| crystal | symmetry | system | method | remark | result |
|---|---|---|---|---|---|
| YbAl₂Ge₂ (0001) | P3̄m1 | 20.2 Å thick film | MGGAC | 4f levels left out | ionisation energy 4.6 eV |
| Au₈ZnAl₂ (0 0 1) | P1̄ | 13.2 Å thick film | SOGGA | doubtful: it includes the strain energy of another functional's geometry | surface energy 1.2 J/m^2 |
| V₂Co₂Au | P4/mbm | - | MACE-MPA-0 (machine-learned potential) | - | second-order elastic constant C44 61.26 GPa; Poisson's ratio from the Hill-averaged bulk and shear moduli 0.329; isotropic aggregate VP 4.991 km/s; isotropic aggregate VS 2.522 km/s; θD^el 358.7 K |
| Ta₂Mo (1 0 0) | C2/m | 16.0 Å thick film | DFT (r2SCAN) | - | average nearest-neighbour interatomic distance 2.710 Å; separation of the film's two opposite outermost atomic planes 14.54 Å; minimum interatomic distance 2.497 Å |
| MgBeSnPbP₄ | I4̄ | - | DFT (PBEsol) | - | CBM effective mass 0.32 mₑ |
| InGa₅P₆ | P4̄m2 | neutral point defect Ga_{P} (site 2 of 3), 24-atom supercell, elemental reference states | PET-OMat-S+D3(BJ) (machine-learned potential) | - | E_form 2.1 eV |
| Cd₂Hg₂S₃Se | Pm | point defect Te_{S} (site 1 of 3), on 1 of 12 sublattice sites | DFT (r2SCAN) | - | unit-cell edge length a 6.007 Å; unit cell dimension b 4.251 Å; length of lattice vector c 8.484 Å; ⟨d⟩ from the doped site to its 4 NNs 2.786 Å; volume change per atom 2.083 % |
| Fe₅O₈ (1 1 0) | C2/m | 4.8 Å thick film | HISS | - | largest atomic spin magnetic moment 4.191 μB |